We ran r2SCAN on an O atom (bonded to 3 In and 1 Zn; 3.97 Å from the defect) at an O vacancy holding one H (charge -1; as H on metal; the missing O was bonded to 2 In and 1 Zn; nearest metals Zn at 1.9 Å, In at 2.1 Å, In at 2.2 Å, Zn at 2.6 Å and Zn at 2.9 Å) in amorphous indium-zinc oxide (1:3 In:Zn) (remark: such values missed their lab check; a learned potential made the glass; it may ionize in a larger cell; metals trap two of the electrons, and in HSE06 such forms are almost never as stable as charge +1) and found that its ¹⁷O quadrupolar coupling constant C_Q is -1.62 MHz and its EFG tensor asymmetry is 0.46. We ran LAK on r²SCAN geometries on Tl-substituted Si$_3$Ge (P-4m2, 4.17% of the Si sublattice, dopant concentration 1.5×10²¹ cm⁻³) (ordered alloy, charge-neutral dopants repeated periodically, Si_2Ge_2-coordinated site, cell at the pristine-host r2SCAN lattice, site symmetry mm2 (C2v), spin-orbit omitted) (remark: the same calculation in HSE06 missed its lab check; another form is close in energy, and other methods may prefer it) and found that its optical (conductivity) effective mass of holes in the c direction (undoped host, RBA, same carrier density) is 0.390 m₀ and its m$_{opt}$,⊥c of the pristine host under rigid-band hole doping to the same carrier concentration is 0.388 m₀. When Pd$_\text{Ti}$ in rutile titanium dioxide (charge +2, spin 1, about Cs symmetry, nucleus: O with 3 Ti at 1.93 to 2.10 Å, 2.69 Å from the atom with the most spin) is calculated with DD-PBE0 on HSE06 geometries (remark: a lower, rearranged state exists), the a$_{iso}$(¹⁷O) is -5.74 MHz, the ¹⁷O anisotropic HFCC A$_{aniso}$ (A∥ = A$_{iso}$ + 2A_aniso) is 3.76 MHz, the quadrupolar coupling constant χ of oxygen-17 is -1.73 MHz and the Voronoi spin population of the atom is 0.085 electrons. When the first reaction intermediate in the aqueous-phase scission of the Si–N linkage of SiF$_3$–NHSiH$_3$ (modelling SiNₓ) by F⁻ (4 further explicit waters, etchant at 1 mol/L, associative path; at this point: adduct) is calculated with B3LYP-D4/C-PCM, the Si–N distance to the leaving group is 1.713 Å. When SiF2N(CH3)2 adsorbed on Si-terminated Mo5Si3(110) is calculated with rev-vdW-DF2, the net atoms-in-molecules (AIM) charge of the adsorbate is -0.26 e, the adsorbate-induced work function change, one adsorbate per 1.01 nm² is -0.21 eV and the maximum harmonic vibrational wavenumber of the adsorbate is 3035 cm⁻¹. We ran r2SCAN on Cu substituting for Al at the coincidence interface of Al3Sc(111) with Ti(0001) (one solute atom per 0.87 nm², matched at 1:4 surface cells, rotated by 0°, Ti strained by -1.6% and -1.6%) (remark: this method missed its lab check; an idealized interface, with no sites tried inside the Ti; the conductor would break within itself first) and found that its change in ideal work of separation per segregant atom, Rice-Wang thermodynamic model, segregant on the Al$_3$Sc fracture surface (negative if embrittling) is 0.21 eV and its solute-induced change in the work of separation per unit area, with the solute left on the Al$_3$Sc fracture surface is 0.04 J/m2. When missing oxygen atom in amorphous In-Sn oxide with an In-to-Sn atomic ratio of 5:1 (site-averaged, E$_F$ at the CBM, relative to ½O$_2$) is calculated with HSE06 (relaxed in HSE06) (remark: a learned potential made the glass; not checked against measurements; some of its traps are shallow in r2SCAN, and may ionise in a larger cell; at some sites another trap is over 1 eV lower), the formation energy of the defect in the 0 charge state is 3.29 eV. We ran r2SCAN on Sb on Si's site next to interstitial O in zinc-blende SiGe (F-43m) (an ordered alloy, charge -1, Cs symmetry, local vibrational mode: the highest of 8, an asymmetric Si-O-Si stretch) and found that its ν$_{harm}$(¹⁸O) − ν$_{harm}$(¹⁶O) for isotopic substitution of the defect O is -29.8 cm⁻¹. When Nb on Si's site in beta-Si3N4 (P63/m) (charge 0, spin 1/2, about Cs symmetry, nucleus: Nb with 5 N at 1.94 to 2.76 Å, part of the defect and with the most spin) is calculated with PBEsol on HSE06 geometries (remark: transition-metal guests' couplings missed their lab check; the orbital term is left out, and may be large), the anisotropic hyperfine constant b of ⁹³Nb (A∥ = a + 2b) is 81.3 MHz. When a Si atom (bonded to 1 O at 1.62 Å, 2 N at 1.70 to 1.78 Å and 1 Cl at 2.07 Å; bonded to the added Cl; 4.1 Å into the amorphous Si4O5N2 from the interface) at a Si dangling bond (backed by two N and one O) with added Cl (charge 0; 4.2 Å into the amorphous Si4O5N2 from the interface) in a stack of Si$_4$O$_5$N$_2$ layer on the (001) surface of silicon is calculated with HSE06 (remark: one small model of the interface), the q$_{IAO}$(Si) in the ground state is 1.52 e. We ran HSE06 on V$_\text{Si}$-P$_\text{Si}$ in 3C-silicon carbide (3C polytype, charge state -1, S = 1, approximately Cs symmetry) (remark: such values missed their lab check; not corrected for spin contamination; values under 150 MHz may be the supercell's) and found that its spin-spin dipolar zero-field splitting parameter D is 1945 MHz and its magnitude of the zero-field splitting parameter E (spin-spin contribution only) is 60 MHz. We ran transition-state theory on PBEsol on a single Pd adatom at an A step (with a square microfacet) of Pt(111) (remark: the same calculation in r2SCAN+rVV10 missed its lab check on barriers) and found that its single-path rate of terrace migration by hopping at 25 °C is 3.8e+08 s⁻¹, its single-path rate of terrace migration by hopping at 100 °C is 2.1e+09 s⁻¹, its single-path rate of terrace migration by hopping at 250 °C is 1.5e+10 s⁻¹ and its single-path rate of terrace migration by hopping at 400 °C is 4.6e+10 s⁻¹. We ran r²SCAN+rVV10 on the reaction O-BCl(OH)* + H2O → O-B(OH)2* + HCl (co-reactant's ligand exchange; following O-H* + BCl3 → O-BCl2* + HCl and then O-BCl2* + H2O → O-BCl(OH)* + HCl; the grafted B is bonded to one O of the surface) on low-cristobalite SiO$_2$(101) carrying 4.9 single (Q³) SiOH groups per 100 Å² (1.63 nm² surface cell) and found that its highest occupied orbital energy E$_{HOMO}$ of the unreacted slab (vacuum level at zero) is -8.22 eV, its vacuum-referenced LUMO level of the slab prior to the reaction is -1.65 eV and its Δμ$_⊥$ per cell (TS minus unreacted surface, positive toward vacuum) is -0.05 e Å. When a surface Si atom (bonded to 3 Si, and to N of the adsorbate; 1.4 Å below the adsorbate-free surface's top heavy atom) beside reacted Ti(NMe2)4 (split into C6H18FN3Ti (with F from the slab, with no bond to the surface) and C2H6N (on Si)) on dimerized Si(100) (2×1) with a monolayer of F, one on each dimer atom (coverage = 0.85/nm2) is calculated with HSE06 ΔSCF on r²SCAN+rVV10 geometries (remark: its lab check passed, but had no case like this; other products may be lower), the BE(Si 2p3/2) relative to E$_{vac}$ of the surface prior to adsorption (single-line experimental calibration) is 106.27 eV and the Si 2p3/2 chemical shift referenced to the substrate's own Si 2p3/2 line is 0.55 eV. We ran ωB97M-V/SMD//B3LYP-D4 on the aqueous reaction of the OH⁻ ion with HfF$_3$-NH$_2$ (a model cluster for the oxidised surface of hafnium nitride) that breaks the Hf–N bond (hydrolysis in 1 M etchant with 3 extra explicit solvent waters) (remark: this method missed its lab check; the metal has fewer neighbors than in many solids, so may react far more easily than its film; the metal may hold too few waters; ωB97M-V's barriers on metals are below measured ones) and found that its maximum Gibbs energy rise from the reactants or any minimum to a later transition state at 25 °C is 49.4 kJ mol⁻¹ and its common logarithm of the transition-state theory (TST) rate per bond per second in 1 molar etchant at 25 °C is 4.1. When the recoil ejection of Cu from the surface of H/Cu(111) at a coverage of 27.3 atoms/nm² (Cu kicked along the outward surface normal, bonded to the surface by 9 Cu-Cu and 4 Cu-H bonds, 0.98 Å beneath the topmost atom, 0.66 nm² supercell, T = 0 K) is calculated with r²SCAN molecular dynamics (remark: not checked against measurements; may be off, as the trajectory didn't conserve energy well), the estimated outward translational kinetic energy of emitted CuH far from the surface, given a recoil of 6.027 eV is 0.28 eV.